Calculated properties

Q: What does DD-RSH-CAM give for a substitutional Se impurity at the N site (SeN) in hexagonal boron nitride?
A: The distance from the Se atom to its nearest neighbour, B (charge +1) is 1.91 Å, the displacement of the Se atom from the lattice site (charge +1) is 0.95 Å, the distance from the Se atom to its nearest neighbour, B (charge 0) is 1.94 Å, the displacement of the Se atom from the lattice site (charge 0) is 1.10 Å, the distance from the Se atom to its nearest neighbour, B (charge -1) is 1.99 Å and the displacement of the Se atom from the lattice site (charge -1) is 1.26 Å.

Task: estimate the ωB97M-V//ωB97X-D3(BJ) result for dissociative electron attachment to gas-phase SbCl2I yielding SbClI⁻ + Cl (remark: not checked against measurements; a ground state's spin is unsure).
Answer: thermochemical threshold energy at 0 K 1.27 eV

Task: estimate the PBEsol + Boltzmann transport with a constant mean free path result for LiZrSe2 (P-3m1) (r2SCAN lattice parameters and atomic positions) (remark: the same calculation in r2SCAN missed its lab check; the lattice has imaginary phonons at 295 K in one or more functionals; so anisotropic that a polycrystal's value can lie far from the mean).
Answer: ordinary weak-field Hall coefficient at 295 K (negative if electron-like) (field along a) -1.62 ×10⁻¹⁰ m³/C, ordinary weak-field Hall coefficient at 295 K (negative if electron-like) (field along c) -3.83 ×10⁻¹⁰ m³/C and ordinary weak-field Hall coefficient at 295 K (negative if electron-like) (averaged over directions) -2.36 ×10⁻¹⁰ m³/C

Task: estimate the RPBE//rev-vdW-DF2 result for CH2C(ads) → CHC(ads) + H(ads) on Si-terminated CoSi2(111).
Answer: activation barrier from the adsorbed reactant 1.31 eV

Q: What does ωB97M-V//ωB97X-D3(BJ) give for the gas-phase dissociative electron attachment e⁻ + BH2I → BHI⁻ + H (remark: not checked against measurements)?
A: The thermochemical threshold energy at 0 K is 3.24 eV.

Task: estimate the ωB97M-V/SMD//B3LYP-D4 result for the Si(OSiH3)2(OH)-OSiH3 + HF2⁻ + NH4⁺ reaction (aqueous, Si-O cleavage, SiO2 cluster model) (associative route in 1 M pre-associated etchant with 3 extra explicit solvent waters) (remark: this method missed its lab check).
Answer: Gibbs energy of the reactant complex relative to the separated reactants (25 °C) 22.2 kJ/mol, Gibbs energy of the first transition state relative to the separated reactants (Si-F forms, 25 °C) 56.1 kJ/mol, Gibbs energy of the first intermediate relative to the separated reactants (adduct, 25 °C) 36.9 kJ/mol, Gibbs energy of the second transition state relative to the separated reactants (H transfer, 25 °C) 46.1 kJ/mol, Gibbs energy of the second intermediate relative to the separated reactants (adduct, 25 °C) 39.0 kJ/mol and Gibbs energy of the third transition state relative to the separated reactants (Si-O breaks, 25 °C) 49.2 kJ/mol

Task: estimate the DFT (r2SCAN) result for the Σ3 (0001) twin boundary in corundum Al2O3 (remark: from thin grains and few k-points, so it can be tenths of an eV off).
Answer: highest occupied level relative to the bulk valence band maximum 0.13 eV and lowest empty level relative to the bulk conduction band minimum -0.09 eV

Task: estimate the rev-vdW-DF2 result for the splitting of adsorbed H2 into 2 adsorbed hydrogen atoms on the ruthenium (0001) surface carrying 3.9 C2H5 species per square nanometer (1.02 nm² of surface per periodic cell) (remark: this method missed its lab check on clean surfaces' barriers).
Answer: reverse activation barrier from the separately adsorbed products 0.73 eV, energy of the transition state relative to the gas-phase reactant -0.24 eV and energy of the transition state less that on the clean surface, both relative to the gas 0.25 eV

Task: estimate the harmonic transition-state theory on rev-vdW-DF2 result for CCHCHC(a) → CCHCC(a) + H(a) on the W(110) facet (remark: this method missed its lab check on barriers).
Answer: log10 of the forward rate constant in s⁻¹ (200 °C) 3.6, log10 of the forward rate constant in s⁻¹ (300 °C) 5.2, log10 of the forward rate constant in s⁻¹ (400 °C) 6.4 and log10 of the backward rate constant in s⁻¹ (300 °C, per site at unit coverages) 3.9

Q: What does RPBE//r2SCAN+rVV10 give for the reaction P (second layer) + Si (top layer) → P (top layer) + Si (second layer) (direct exchange between the top two layers; the two bonded atoms swap places directly, with no adatom or vacancy to help) on clean Si(001)-2×1 at an in-plane strain of −3.0% (cell cross-section 2.22 nm² parallel to the surface) (remark: not checked against measurements)?
A: The reaction energy is -0.60 eV and the reaction energy (to the product, at the best site found) is -0.65 eV.

Task: estimate the scalar-relativistic MP2 result for a pair of neutral Ne and Sb atoms in vacuum (energies in the center-of-mass system, collision at zero impact parameter, lowest state found) (remark: not checked against measurements).
Answer: distance of closest approach (at 1 eV) 2.325 Å, distance of closest approach (at 3 eV) 1.942 Å, distance of closest approach (at 10 eV) 1.518 Å, distance of closest approach (at 30 eV) 1.242 Å, distance of closest approach (at 100 eV) 0.978 Å and distance of closest approach (at 300 eV) 0.733 Å

Task: estimate the LAK on r2SCAN geometries result for a Zn atom (bonded to 4 O; 2.65 Å from the defect) at interstitial H (charge +1; as a hydroxyl; nearest metals Zn at 2.4 Å, Zn at 2.5 Å, Zn at 2.5 Å, Zn at 2.6 Å and Zn at 2.7 Å) in non-crystalline In-Zn oxide of metal composition In:Zn = 1:5 (remark: such values missed their lab check; a learned potential made the glass; includes a lasting rearrangement of the glass).
Answer: quadrupole coupling C_Q of ⁶⁷Zn 29.7 MHz

Q: What does rev-vdW-DF2 give for adsorbed CH3NCH2 on silicon-terminated MoSi2(10-11) (hexagonal polymorph) (remark: this method missed its lab check)?
A: The adsorption energy (negative if bound) is -1.97 eV and the formation energy (against CH4(g), NH3(g) and H2(g)) is 1.14 eV.

Q: What does hybrid DFT (HSE06) give for a substitutional Cr impurity at the Hf site (CrHf) in polar orthorhombic hafnia (Pca21) (remark: a charge may not be stable; this method missed its lab check)?
A: The highest stable charge is 2 e.

Task: estimate the optB88-vdW//rev-vdW-DF2 result for the surface reaction NH2NH(ads) → NH2(ads) + NH(ads) on Mo/N-terminated β-Mo2N(001) (remark: not checked against measurements).
Answer: reaction energy (each species adsorbed separately) -1.86 eV

Task: estimate the RPBE ΔSCF on r2SCAN+rVV10 geometries result for a Cl atom (bonded to Zr, and to Ti of the surface; Cl-Zr 2.51 Å, Cl-surface Ti 2.45 Å; one of 2 alike) of intact adsorbed ZrCl4 on clean C54-TiSi2(001) (θ = 0.64 nm⁻²) (remark: not checked against measurements; the thin slab distorts; the surface is metastable, as it has a lower form; partly dissociated, with a bond stretched by over 18%).
Answer: core-level Cl 2p3/2 binding-energy shift (relative to Cl bonded to Zr in gaseous ZrCl4, after adding the adsorbate-free surface's work function) -3.06 eV

Task: estimate the RPBE//r2SCAN+rVV10 result for the etch step *AlCl2 + *Cl → AlCl3(g) (the Al is an adatom, and takes Cl from the terrace) on NiAl(110) with 6.5 Cl per nm² on its terrace (0.92 nm² cell) (remark: not checked against measurements; another form of the site takes a further ligand with no barrier).
Answer: reaction energy (to the separated products) 0.00 eV, reaction energy (to the adsorbed products, before desorption) -0.16 eV and reaction energy (to the adsorbed product in its lowest form found) -0.60 eV

Q: What does rev-vdW-DF2 give for the decomposition of surface-bound Si2H6 to 2 surface-bound SiH3 fragments on cobalt/silicon-terminated CoSi(100) (remark: not checked against measurements)?
A: The reaction energy (each species adsorbed separately) is -0.26 eV.

Task: estimate the r2SCAN+rVV10 result for wurtzite-structure AlN containing 8.33 at.% magnesium and 8.33 at.% silicon relative to total cations ((0001) film, +2% biaxial strain, one Al40Mg4Si4N48 SQS) (remark: not checked against measurements).
Answer: lattice constant a 3.171 Å and lattice constant c 4.920 Å

Task: estimate the r2SCAN ΔSCF on r2SCAN+rVV10 geometries result for a Hf atom (in C9H24HfN3; bonded to 3 N, and to 2 N of the surface) of the adsorbed product of the step N-H* + Hf(NEtMe)4 → N-Hf(NEtMe)3* + HNEtMe on AlN(10-10) surface with every topmost Al capped by one NH2 and every topmost N by one H (θ = 1.08 nm⁻²) (remark: its lab check passed, but had no case like this; its calibration, in a metal, may not carry over; the product may have lower forms; less sure for a transition metal in a compound).
Answer: core-level Hf 4f7/2 binding energy (from the vacuum level of the adsorbate-free surface, calibrated to one measured line) 19.07 eV

Q: What does ωB97M-V//r2SCAN+rVV10 give for the reaction Ru(tmm)(CO)3 → Ru(tmm)(CO)2* + CO (Ru(tmm)(CO)3 = tricarbonyl(trimethylenemethane)ruthenium) on β-Si3N4(0001) with 6.0 OH and 6.0 NH per nm² (1.50 nm² cell) (remark: not checked against measurements; the slab has a lower form)?
A: The reaction energy (from the separated reactants to the adsorbed products) is 0.37 eV, the reaction energy (from the separated reactants to the separated products) is 0.61 eV and the desorption energy of the gaseous product is 0.23 eV.

Task: estimate the r2SCAN-D4//PBE0-D3(BJ) result for the gas-phase reaction Mo(NtBu)2(NEt2)2 → Mo(NtBu)2(NEt2) + NEt2 (remark: not checked against measurements).
Answer: bond dissociation enthalpy at 298 K 298.2 kJ/mol

Task: estimate the CCSD(T)//ωB97X-D3(BJ) result for dissociative electron attachment to gas-phase RuHF yielding RuH⁻ + F (remark: not checked against measurements; a ground state's spin is unsure).
Answer: thermochemical threshold energy at 0 K 3.76 eV

Q: What does HSE06 (partly with r2SCAN force constants) + T-matrix and Boltzmann transport give for a substitutional Nb impurity at the C site (NbC) in 3C-silicon carbide (defect charge +1, Nb in a relaxed off-site position, scattering by free carriers excluded, 1e20 defects per cm³) (remark: the same calculation in r2SCAN missed its lab check on dopants that give free carriers; from a small supercell, whose images affect the defect strongly)?
A: The mean phonon-defect scattering rate from the mass change alone (2 THz) is 0.66 ns⁻¹, the mean phonon-defect scattering rate from the mass change alone (3 THz) is 4.8 ns⁻¹, the mean phonon-defect scattering rate from the mass change alone (4 THz) is 28 ns⁻¹, the mean phonon-defect scattering rate from the mass change alone (6 THz) is 340 ns⁻¹, the mean phonon-defect scattering rate from the mass change alone (8 THz) is 98 ns⁻¹ and the mean phonon-defect scattering rate from the mass change alone (12 THz) is 66 ns⁻¹.